DFT results

compound	space group	method	remark	result
YMgRhAg	No. 216	r2SCAN	metallic, and in good metals electrons carry most of the heat	ratio of bulk modulus to shear modulus 4.23; speed of sound (longitudinal) 4.15 km/s; transverse acoustic velocity 1.76 km/s; Debye-averaged speed of sound 1.99 km/s; Debye temp. 221 K; minimum phonon thermal conductivity 0.59 W/m-K
Ca2Ir5B4	No. 69	r2SCAN	-	spectral reflectance R(λ) at 450 nm 46 %; spectral reflectance R(λ) at 550 nm 47 %; spectral reflectance R(λ) at 633 nm 45 %; spectral reflectance R(λ) at 650 nm 45 %
Na3Fe(SO4)3	No. 148	r2SCAN+U	-	average Bader volume of Na 9.1 Å³; average Bader volume of Fe 7.5 Å³; average Bader volume of S 3.5 Å³; average Bader volume of O 15.9 Å³
Sc2Zn5Sn	No. 63	r2SCAN	-	CIE L* 77; CIELAB red-green coordinate a* 3; b* value 2; C* (CIELAB color) 4
Li7TaO6	No. 146	r2SCAN	-	zz component of the Ta electric-field-gradient tensor in its principal axis system -6.71 ×10²¹ V/m²; (V_xx − V_yy)/V_zz at the Ta site 0.00; unsigned quadrupole coupling constant (QCC) of Ta 514 MHz; max. NQR freq. (Ta) 110 MHz
YPt2ZnAl	No. 119	r2SCAN	-	ρ × λ (worst axis) 16.3 ×10⁻¹⁶ Ω m²
KScS2	No. 194	r2SCAN	-	distance to the convex hull 0.0 meV/atom; E_coh 4.73 eV per atom; density ρ 2.67 g/cm³
LaYPt10	No. 47	r2SCAN	-	calculated E_g (with SOC) 0.00 eV
Fr2AgBiI6	No. 225	r2SCAN+rVV10	-	enthalpy of formation -0.99 eV per atom
Y2Ir3Si	R-3m	r2SCAN	-	Re(ε) at 633 nm 3.0; absorptive part ε_2 of the complex permittivity for 633 nm light 22
SrNiAs	No. 194	r2SCAN	-	reflectance trough wavelength 610 nm; dip reflectivity R_dip 42 %
FrK3I4	No. 13	r2SCAN+rVV10	-	enthalpy of formation -1.68 eV per atom